{"compound": "In4Al2P3Sb3", "space_group": "P3m1", "system": "neutral P vacancy (site 2 of 3), 36-atom cell, from the pure elements", "method": "LAK", "remark": "doubtful: it includes the strain energy of another functional's geometry", "formation enthalpy [eV]": 2.8}
{"compound": "orthorhombic ordered Sr₀.₅Ca₀.₅RuO₃", "space_group": "#38", "system": "neutral O monovacancy (site 2 of 4), 30-atom supercell, referenced to the pure elements", "method": "DFT-PBE", "remark": "doubtful: it includes the strain energy of another functional's geometry", "formation enthalpy [eV]": 3.9}
{"compound": "orthorhombic NiCo₃Si₈", "space_group": "#65", "system": "neutral antisite Ni on the Co sublattice (site 1 of 2), 24-atom supercell, referenced to the pure elements", "method": "RPBE", "remark": "doubtful: it includes the strain energy of another functional's geometry", "formation enthalpy [eV]": 0.2}
{"compound": "trigonal Cd₃SSeTe", "space_group": "#156", "system": "neutral interstitial Se, 24-atom supercell, referenced to the pure elements", "method": "PBEsol+D3(BJ)", "remark": "doubtful: it includes the strain energy of another functional's geometry", "formation enthalpy [eV]": 0.6}
{"compound": "hexagonal ordered Ge₁.₅Si₁.₅N₄", "space_group": "#174", "system": "neutral Si monovacancy, 28-atom supercell, referenced to the pure elements", "method": "WC", "remark": "doubtful: it includes the strain energy of another functional's geometry", "formation enthalpy [eV]": 11.5}
{"compound": "Cu2ScAlO4", "space_group": "P2/m", "system": "neutral Cu-on-Al antisite, 32-atom cell, from the pure elements", "method": "vdW-DF-C09", "remark": "doubtful: it includes the strain energy of another functional's geometry", "formation enthalpy [eV]": 6.4}
{"compound": "triclinic Al₅GaP₃Sb₃", "space_group": "#1", "system": "neutral antisite Ga on the P sublattice (next to 2 Al and 2 Ga), 24-atom supercell, referenced to the pure elements", "method": "DFT (LDA)", "remark": "doubtful", "formation enthalpy [eV]": 1.6}
{"compound": "pyrite-type PdSe₂", "system": "neutral Pd monovacancy, 24-atom supercell, Pd-rich conditions", "method": "DFT-PBEsol", "formation enthalpy [eV]": 0.9}
{"compound": "tetradymite-type Sb2SeTe2", "space_group": "R-3m", "system": "neutral Se vacancy, under +2% of biaxial strain in the (0001) plane, 35-atom cell, from the pure elements", "method": "PBE+D3(BJ)", "remark": "doubtful", "formation enthalpy [eV]": 2.0}
{"compound": "trigonal ordered MoS₀.₂₅Se₀.₇₅Te", "space_group": "#156", "system": "neutral antisite Mo on the Se sublattice (site 3 of 3), 48-atom supercell, referenced to the pure elements", "method": "r2SCAN+rVV10", "formation enthalpy [eV]": 5.1}
{"compound": "orthorhombic TiSi₂O₆", "space_group": "#21", "system": "neutral Si monovacancy, 36-atom supercell, referenced to the pure elements", "method": "DFT-PBEsol", "remark": "doubtful", "formation enthalpy [eV]": 13.2}
{"compound": "trigonal ordered W₀.₅Mo₀.₅S₀.₅Te₁.₅", "space_group": "#156", "system": "neutral Te monovacancy (site 2 of 3), 24-atom supercell, referenced to the pure elements", "method": "DFT-PBE", "remark": "doubtful: it includes the strain energy of another functional's geometry", "formation enthalpy [eV]": 2.0}
{"compound": "trigonal ordered W₀.₅Mo₀.₅SeTe", "space_group": "#156", "system": "neutral Se monovacancy (next to 3 Mo), 24-atom supercell, referenced to the pure elements", "method": "PET-OMat-S (machine-learned potential)", "remark": "doubtful: it includes the strain energy of another functional's geometry", "formation enthalpy [eV]": 3.1}
{"compound": "monoclinic SnSi₁₃", "space_group": "#8", "system": "neutral Si monovacancy (site 12 of 13), 42-atom supercell, Sn-rich conditions", "method": "PET-OMat-S (machine-learned potential)", "formation enthalpy [eV]": 3.6}
{"compound": "orthorhombic Ta₃B₄", "space_group": "#71", "system": "neutral B monovacancy (3-fold site), 35-atom supercell, B-rich conditions", "method": "DFT-r2SCAN", "formation enthalpy [eV]": 0.8}
{"compound": "GeSi3", "space_group": "P3m1", "system": "neutral Si vacancy (site 2 of 9), 48-atom cell, Si-rich", "method": "DFT (LDA)", "remark": "doubtful: it includes the strain energy of another functional's geometry", "formation enthalpy [eV]": 2.5}
{"compound": "Nb6AsP5", "space_group": "C2", "system": "neutral P vacancy (site 2 of 3), 36-atom cell, from the pure elements", "method": "MACE-MPA-0 (machine-learned potential)", "formation enthalpy [eV]": 3.4}
{"compound": "body-centered cubic Au", "system": "neutral interstitial O atom, 32-atom supercell, referenced to the pure elements", "method": "r2SCAN+D4", "remark": "doubtful: it includes the strain energy of another functional's geometry", "formation enthalpy [eV]": 1.1}
{"compound": "rhombohedral GaLaO₃", "space_group": "#167", "system": "neutral antisite La on the Ga sublattice, 30-atom supercell, referenced to the pure elements", "method": "DFT-PBE", "remark": "doubtful: it includes the strain energy of another functional's geometry", "formation enthalpy [eV]": 1.2}
{"compound": "ZrTi3N4", "space_group": "Pm-3m", "system": "neutral Zr-on-Ti antisite, 32-atom cell, from the pure elements", "method": "LAK", "remark": "doubtful: it includes the strain energy of another functional's geometry", "formation enthalpy [eV]": 0.3}
{"compound": "hexagonal Ir₃LaGe₂", "space_group": "#191", "system": "neutral Ir monovacancy, 36-atom supercell, referenced to the pure elements", "method": "DFT-r2SCAN", "formation enthalpy [eV]": 1.5}
{"compound": "SnSi4C5", "space_group": "P3m1", "system": "neutral C vacancy (site 3 of 5), 30-atom cell, from the pure elements", "method": "BLYP", "remark": "doubtful: it includes the strain energy of another functional's geometry", "formation enthalpy [eV]": 0.0}
{"compound": "trigonal ordered Mg₀.₅Zn₀.₅Se", "space_group": "#156", "system": "neutral Zn monovacancy, 36-atom supercell, referenced to the pure elements", "method": "DFT-PBEsol", "formation enthalpy [eV]": 3.6}
{"compound": "LiMgN", "space_group": "Pnma", "system": "neutral Li-on-Mg antisite, 24-atom cell, from the pure elements", "method": "MACE-MPA-0 (machine-learned potential)", "formation enthalpy [eV]": 1.1}
{"compound": "hexagonal MoSeTe", "space_group": "#187", "system": "neutral Mo monovacancy (next to 6 Te), 24-atom supercell, referenced to the pure elements", "method": "DFT (LDA)", "remark": "doubtful: it includes the strain energy of another functional's geometry", "formation enthalpy [eV]": 2.8}
{"compound": "MgCd2Zn3O6", "space_group": "Cm", "system": "neutral O interstitial, 36-atom cell, from the pure elements", "method": "r2SCAN+rVV10", "formation enthalpy [eV]": 0.7}
{"compound": "α-Si₃N₄", "system": "neutral N monovacancy (site 3 of 4), 28-atom supercell, N-rich conditions", "method": "PET-OMat-S (machine-learned potential)", "formation enthalpy [eV]": 5.0}
{"compound": "monoclinic ordered YTa₀.₅Nb₀.₅O₄", "space_group": "#5", "system": "neutral interstitial O, 24-atom supercell, referenced to the pure elements", "method": "DFT-PBEsol", "formation enthalpy [eV]": 1.3}
{"compound": "rhombohedral ordered Ge₂Sn₀.₅Si₀.₅N₄", "space_group": "#160", "system": "neutral antisite Si on the Ge sublattice (6-fold site), 28-atom supercell, referenced to the pure elements", "method": "DFT-r2SCAN", "remark": "doubtful: it includes the strain energy of another functional's geometry", "formation enthalpy [eV]": -2.0}
{"compound": "HfZrN2", "space_group": "P-6m2", "system": "neutral Zr-on-Hf antisite, under -1.2% of biaxial strain in the (0001) plane, 36-atom cell, from the pure elements", "method": "DFT-r2SCAN", "remark": "doubtful: it includes the strain energy of another functional's geometry", "formation enthalpy [eV]": 0.1}
{"compound": "W3MoS8", "space_group": "P-6m2", "system": "neutral W vacancy (site 2 of 2), 36-atom cell, from the pure elements", "method": "TPSS", "remark": "doubtful: it includes the strain energy of another functional's geometry", "formation enthalpy [eV]": 5.8}
{"compound": "orthorhombic PtSnS₄", "space_group": "#74", "system": "neutral interstitial O atom, 24-atom supercell, referenced to the pure elements", "method": "DFT-PBEsol", "formation enthalpy [eV]": -1.0}